Formula; Space group; Functional; Remark; Result
Ba4Al3TiO4(PO4)4F4; P-1, triclinic; DFT-r2SCAN; -; formation energy -3.02 eV per atom
WBrCl3; P-1, triclinic; r2SCAN+U+rVV10; -; "nearest neighbours (W–Cl) 2.32 Å; nearest neighbours (W–Br) 2.58 Å"
CsLiMnCl6; P312, trigonal; r2SCAN+U+rVV10; -; "Curie temperature 6.9 K; mean field temperature 14 K; Curie Weiss temperature 14 K; magnon bandwidth 3.7 meV"
Dy2CoSi2; C2/m, monoclinic; DFT-r2SCAN; 4f moments left out; "log moment slope with log volume 1.45; hydrostatic bulk modulus 101 GPa"
Co2Sn3; P63/mmc; DFT-r2SCAN; -; "field gradient Vzz (Co) 1.63 ×10²¹ V/m²; field gradient's asymmetry (Co) 0.00; quadrupole coupling size (Co) 16.5 MHz; highest NQR line (Co) 3.54 MHz"
Zr2Mo3Ir; P63/mmc; DFT-r2SCAN; -; "nearest neighbours (Mo–Mo) 2.54 Å; nearest neighbours (Mo–Ir) 2.74 Å; nearest neighbours (Zr–Ir) 3.06 Å"
Sr2Co(OH)6; P21/c, monoclinic; r2SCAN+U; -; elastic constant (C46) 0.5 GPa
LaRhSn2; Cmcm, orthorhombic; DFT-r2SCAN; -; volume 24.3 Å³ per atom